Calculated properties

## ZnAlAsS (R3m)
HSEsol results
volume: 20.9 Å³/atom